rhombohedral SnSi2C in R3m / HSE06 / theoretical electronic band gap: 0.4 eV